When W at the (114)[1-10] Σ9 STGB of fcc Ir (substitutional at Ir site, 3.19 solute atoms/nm²) is calculated with r2SCAN (remark: a lower structure may exist), the closest W-Ir approach is 2.65 Å, the shortest W-W contact is 2.72 Å, the Bader charge on the tungsten solute is 1.16 e and the increase in normal expansion over the pure, solute-free grain boundary is 0.01 Å.